When InBiO4 (Cmmm) is calculated with r²SCAN, the lattice parameter a is 6.795 Å, the unit-cell edge length b is 7.052 Å, the lattice parameter c is 3.347 Å, the mass per unit volume is 8.031 g/cc, the mean NN distance is 2.102 Å and the minimum interatomic distance is 2.059 Å. When RhHgF6 (R-3) is calculated with r²SCAN, the lattice parameter a is 5.147 Å and the lattice parameter c is 14.64 Å. When it is measured, a = 5.133 Å (LiSbF6 type). When SnTi2 (P63/mmc) is calculated with r²SCAN, the lattice parameter a is 4.731 Å and the lattice parameter c is 5.618 Å. In the lab, it shows a = 4.653, c = 5.7 Å (Ni2In type). We ran r²SCAN on germanium substituting for gallium in Ga2AuSe4 (P-42m) (1 out of 8) and found that its lattice parameter a is 5.353 Å, its lattice parameter c is 6.142 Å, its average distance from the dopant site to its 4 nearest neighbors is 2.392 Å and its change in cell volume per atom is 0.378 %. We ran r²SCAN on bismuth substituting for tin in SnAg2BeSe4 (I-42m) (1 out of 4) and found that its lattice parameter a is 5.603 Å, its lattice parameter c is 12.62 Å, its average distance from the dopant site to its 4 nearest neighbors is 2.763 Å and its change in cell volume per atom is 1.180 %. When titanium substituting for tantalum in TaSi2 (tantalum disilicide) (P3112) (1 out of 9) is calculated with r²SCAN, the lattice parameter a is 4.774 Å, the lattice parameter c is 6.557 Å, the average distance from the dopant site to its 10 nearest neighbors is 2.677 Å and the change in cell volume per atom is -0.330 %. When Li4CaP2 (C2/m) is calculated with GGA-PBEsol, the lattice parameter a is 7.299 Å, the unit-cell edge length b is 4.215 Å, the lattice parameter c is 7.847 Å, the mass per unit volume is 1.878 g/cc, the mean NN distance is 2.558 Å and the average distance between P and its 10 nearest neighbours is 2.719 Å. We ran r²SCAN on SnSi13 (Imm2) and found that its lattice parameter a is 3.901 Å, its unit-cell edge length b is 27.34 Å and its lattice parameter c is 5.522 Å. We ran r²SCAN on ScMnGe (P31m) and found that its lattice parameter a is 6.845 Å and its lattice parameter c is 3.884 Å. We ran r²SCAN on bismuth substituting for arsenic (next to 4 Ga) in Ga4BAs5 (I-4) (1 out of 15) and found that its lattice parameter a is 8.726 Å, its lattice parameter c is 5.543 Å, its average distance from the dopant site to its 4 nearest neighbors is 2.625 Å and its change in cell volume per atom is 2.263 %. When arsenic substituting for germanium in stannite copper cadmium germanium selenide (I-42m) (1 out of 5) is calculated with r²SCAN, the lattice parameter a is 5.779 Å, the lattice parameter c is 11.15 Å, the average distance from the dopant site to its 4 nearest neighbors is 2.523 Å and the change in cell volume per atom is 0.787 %. When Ge substituting for In (site 1 of 2) in In2GaAl5N8 (Cm) (1 in 4) is calculated with r²SCAN, the lattice parameter a is 11.79 Å, the unit-cell edge length b is 3.202 Å, the lattice parameter c is 11.11 Å, the average distance from the dopant site to its 4 nearest neighbors is 1.889 Å and the change in cell volume per atom is -1.374 %. We ran r²SCAN on Bi substituting for Sb in Fr2RbSb (P63/mmc) (1 in 8) and found that its lattice parameter a is 6.486 Å, its lattice parameter c is 12.29 Å, its average distance from the dopant site to its 11 nearest neighbors is 4.118 Å and its change in cell volume per atom is 0.622 %. When chlorine substituting for sulfur (site 2 of 2) in Sn4TiS2Se8 (P3m1) (1 out of 6) is calculated with r2SCAN+D3(BJ), the lattice parameter a is 3.754 Å, the lattice parameter c is 30.65 Å, the average distance from the dopant site to its 3 nearest neighbors is 2.777 Å and the change in cell volume per atom is 0.522 %. We ran r²SCAN on bismuth substituting for antimony (site 3 of 4) in Al2In3AsSb4 (C2) (1 out of 12) and found that its lattice parameter a is 6.317 Å, its unit-cell edge length b is 31.61 Å, its lattice parameter c is 4.457 Å, its average distance from the dopant site to its 4 nearest neighbors is 2.746 Å and its change in cell volume per atom is 0.595 %. We ran r²SCAN on SnLa2Se5 (Pbam) and found that its lattice parameter a is 8.307 Å, its unit-cell edge length b is 11.86 Å, its lattice parameter c is 4.210 Å, its mass per unit volume is 6.338 g/cc, its mean NN distance is 2.822 Å and its minimum interatomic distance is 2.706 Å. Experiment gives SnLa2Se5 (tetragonal) a density of 6.23 g/cm³. We ran r²SCAN on AlFeMn2 (F-43m) and found that its lattice parameter a is 5.980 Å. We ran HSE on YNa2KCl6 (R3) and found that its lattice parameter a is 7.164 Å and its lattice parameter c is 19.50 Å. We ran HSE on Au2RbPSe4 (I222) and found that its lattice parameter a is 6.437 Å, its unit-cell edge length b is 8.527 Å, its lattice parameter c is 9.014 Å, its mass per unit volume is 5.546 g/cc, its mean NN distance is 2.464 Å and its minimum interatomic distance is 2.233 Å. We ran r²SCAN on calcium substituting for magnesium in Mg2V2O7 (magnesium pyrovanadate) (C2/c) (1 out of 8) and found that its lattice parameter a is 7.175 Å, its unit-cell edge length b is 8.464 Å, its lattice parameter c is 10.27 Å, its average distance from the dopant site to its 5 nearest neighbors is 2.335 Å and its change in cell volume per atom is -2.296 %. We ran r2SCAN+D3(BJ) on yttrium substituting for zirconium (site 1 of 3) in Zr3SSe5 (P3m1) (1 out of 12) and found that its lattice parameter a is 3.793 Å, its lattice parameter c is 18.06 Å, its average distance from the dopant site to its 6 nearest neighbors is 2.745 Å and its change in cell volume per atom is -0.215 %. We ran HSE on AlIn2As2Sb (I-4m2) and found that its lattice parameter a is 4.320 Å, its lattice parameter c is 18.29 Å, its mass per unit volume is 5.139 g/cc, its mean NN distance is 2.605 Å and its minimum interatomic distance is 2.516 Å. When Bi3Te2S (P-3m1) is calculated with r2SCAN+D3(BJ), the lattice parameter a is 4.321 Å and the lattice parameter c is 23.89 Å. In experiments on it, a = 4.316, c = 23.43 Å (sulphotsumoite). We ran r²SCAN on Cr substituting for Fe (next to 2 Co, 4 Fe, 2 Ni and 4 Pt) in Fe6Co3Pt4Ni3 (Cmmm) (1 in 12) and found that its lattice parameter a is 7.305 Å, its unit-cell edge length b is 7.405 Å, its lattice parameter c is 7.455 Å, its average distance from the dopant site to its 12 nearest neighbors is 2.675 Å and its change in cell volume per atom is 0.494 %.